Simulation summary

interstitial O near the interface of Al2SiO5 on GaN(0001), 3.1 Å into the amorphous Al2SiO5 from interface 2, the N face, (000-1), of GaN against Al2SiO5, bonded to 1 Al + 1 O at charge +1, bonded to 1 Al + 1 Si at charge -2 by HISS (remark: one site in one model; the same calculation in HSE06 missed its lab check) -> transition level above valence band of GaN (+1/0) 0.66 eV
Cu (Fm-3m), ordered alloy with Be on 1 of 16 Cu sites, neutral Cu15Be cell of symmetry Im-3m, in tension along [110], other stresses relaxed by DFT (r2SCAN) -> transverse strain (along [001], at 1% tensile strain) -0.9 %, transverse strain (along [001], at 2.5% tensile strain) -2.3 %, transverse strain (along [001], at 5% tensile strain) -4.8 %, transverse strain (along [001], at 6.2% tensile strain) -6.3 %, transverse strain (along [001], at 7.5% tensile strain) -7.9 %, transverse strain (along [001], at 10% tensile strain) -12.1 %
monoclinic ZrO2 (P21/c), Cl on O's site next to Ga on Zr's site, charge +1, spin 1/2, on the O site with 3 Zr at a mean 2.09 Å, about C1 symmetry, nucleus: Zr with 7 O at 2.06 to 2.37 Å, 2.11 Å from the atom with the most spin by PBEsol on HSE06 geometries (remark: this charge is never the stable one) -> quadrupole coupling eQVzz/h of ⁹¹Zr -33.6 MHz, net spin on the atom (in its Voronoi cell) -0.005 electrons
a-InGaZnO (In:Ga:Zn = 3:1:1), O atom (bonded to 4 In at 2.15 to 2.26 Å), undefected host, quenched structure no. 7 by LAK on r2SCAN geometries (remark: such values missed their lab check; a learned potential made the glass) -> quadrupole coupling C_Q of ¹⁷O -1.75 MHz
rearranged form of bare β-Si3N4(0001), one impact of a neutral 50 eV Ar atom, incident at 75° from the normal, on a line that passes 1.55 Å from N 0.5 Å below the top and 1.64 Å from Si 0.9 Å below the top, slab at 0 K, depths below the host's highest atom, negative above it by r2SCAN molecular dynamics (remark: one trajectory, not a mean) -> kinetic energy of the slab (at 0.8 fs) 0.00 eV, kinetic energy of the slab (at 5 fs) 0.00 eV, kinetic energy of the slab (at 9.2 fs) 0.00 eV, kinetic energy of the slab (at 13.4 fs) 0.00 eV, kinetic energy of the slab (at 17.6 fs) 0.00 eV, kinetic energy of the slab (at 21.7 fs) 0.00 eV
In_Zn-doped cubic ZnS (F-43m) at 1.56% Zn-site occupancy (4.0×10^20 cm^-3), neutral dopants arranged periodically, fixed undoped r2SCAN cell, without spin-orbit interaction by LAK on r2SCAN geometries (remark: not checked against measurements) -> magnetic moment per dopant 1 μB, magnetic moment on In 0.30 μB, magnetic moment on In's neighbors 0.40 μB
ZnO (P63mc) with Mo on 1.39% of the Zn sites (5.9×10²⁰ cm⁻³), periodic array of neutral dopants, at the undoped r2SCAN lattice, site symmetry 3m, no spin-orbit coupling by LAK on r2SCAN geometries (remark: not checked against measurements) -> mean energy of the lowest minority-spin Mo d level in the conduction band (above the valence band edge) 3.25 eV, bottom of the lowest minority-spin Mo d level in the conduction band (above the valence band edge) 3.22 eV, top of the lowest minority-spin Mo d level in the conduction band (above the valence band edge) 3.44 eV, filling of the lowest minority-spin Mo d level in the conduction band 0.0 %, share on Mo of the lowest minority-spin Mo d level in the conduction band 68 %
a-InGaZnO (In:Ga:Zn = 5:1:6), H atom (neighbours Zn at 1.65 Å (which has 3 O), In at 1.88 Å (5 O); nearest O at 2.44 and 2.66 Å) at an O vacancy with one H 2.7 Å away (charge 0; as H on metal; the missing O was bonded to 1 In and 3 Zn; the metals nearest to the vacant site are Zn at 1.9 Å, Zn at 2.0 Å, In at 2.2 Å, Zn at 2.2 Å and Zn at 3.1 Å) by DFT (r2SCAN) (remark: not checked against measurements; a learned potential made the glass; it may ionize in a larger cell; this form is never the stable one in HSE06) -> isotropic ¹H hyperfine coupling 29.3 MHz, principal ¹H hyperfine value (smallest in size) 27.5 MHz, principal ¹H hyperfine value (middle in size) 28.0 MHz, principal ¹H hyperfine value (largest in size) 32.2 MHz
Ru(C2H4)F4* dissociation into RuF4* and C2H4* on the Al/Ru-terminated RuAl(110) surface by harmonic transition-state theory on r2SCAN+rVV10//rev-vdW-DF2 (remark: the same calculation in rev-vdW-DF2 missed its lab check on barriers; the energy of spin polarization is rev-vdW-DF2's; only an estimate, as no saddle converged; the slab's lower magnetic state isn't used) -> log10 of the forward rate constant in s⁻¹ (200 °C) 5.9, log10 of the forward rate constant in s⁻¹ (300 °C) 7.3, log10 of the forward rate constant in s⁻¹ (400 °C) 8.2, log10 of the backward rate constant in s⁻¹ (300 °C, per site at unit coverages) 2.9
heavily doped Ge (Fd-3m) with S substituting for 1.56% of the host atoms (6.8×10²⁰ cm⁻³), periodically doped with neutral impurities, r2SCAN cell parameters from before doping, excluding SOC, CB edge read at the L point by HSE06 on r2SCAN geometries (remark: not checked against measurements; the band edge that is followed isn't the host's outermost in this method) -> calculated band gap of the undoped host 0.734 eV
OsAl (Pm$\bar{3}$m), Cd$_{Os}$ defect, Δμ$_{i}$ ≤ 0 and vacancy E$_{f}$ ≥ 0 as the only bounds on the rich limits, no limits from other compounds by DFT (r2SCAN) (remark: not checked against measurements) -> solution energy (Os-rich, Cd from bulk Cd) 1.05 eV, solution energy (Al-rich, Cd from bulk Cd) 0.16 eV
cobalt 6-mer on clean hexagonal La$_{2}$O$_{3}$(0001), most stable cluster geometry obtained, surface reaction not included by rev-vdW-DF2 (remark: the same calculation in r2SCAN+rVV10 missed its lab check) -> binding energy per atom against isolated adatoms (positive if bound) 1.96 eV, energy to detach one atom as an isolated adatom 2.48 eV, energy per atom relative to the bulk metal 1.71 eV, binding energy per atom against free atoms (positive if bound) 3.46 eV, energy to split into adsorbed clusters of 4 and 2 atoms 2.35 eV, energy to split into adsorbed clusters of 3 and 3 atoms 2.11 eV
monoclinic HfO2 (P21/c), C on O's site next to Ti on Hf's site, charge +1, spin 1/2, on the O site with 3 Hf at a mean 2.08 Å, about C1 symmetry, nucleus: Ti with 1 C at 1.96 Å and 6 O at 1.99 to 2.23 Å, part of the defect, 1.96 Å from the atom with the most spin by PBEsol on HSE06 geometries (remark: transition-metal guests' couplings missed their lab check; this charge is never the stable one; the orbital term is left out, and may be large) -> axial ⁴⁷Ti hyperfine coupling b (A∥ = a + 2b) 3.05 MHz
polar orthorhombic (Pca21) Hf0.5Zr0.5O2 with La on 6.25% of the cation sites, Gd on 6.25% of the cation sites and compensating vacancies on 3.12% of the O sites, stress-free, one quasi-random Hf14Zr14La2Gd2O62 cell, lowest unconstrained path found for polarization reversal in 32 formula units by DFT-PBEsol (remark: not checked against measurements) -> switching barrier 75.3 meV per formula unit
rutile SnO2 (P42/mnm), S on O's site next to a vacancy of O, in the lowest form on its migration path by DFT-PBEsol (remark: a rival form or path lies close; not checked against measurements) -> relaxation volume (charge +2, Fermi level at the valence band top) 11.4 Å³, relaxation volume (charge +2, Fermi level at the conduction band bottom) 28.6 Å³
Ge-O hydrolysis step in acidic wet etching of GeO$_{2}$ (modeled by the Ge(OH)$_{3}$-OGe(OH)$_{3}$ cluster) with aqueous H$_{3}$O⁺, 4 additional explicit water molecules, 1 M etchant, associative pathway, not the lowest path found by LC-ωPBE-D3(BJ)/SMD//B3LYP-D4 (remark: this method missed its lab check; probably too high, as the hydronium must stay beside the bond) -> Gibbs energy barrier at 25 °C (largest rise from the reactants or any minimum reached first) 52.3 kJ/mol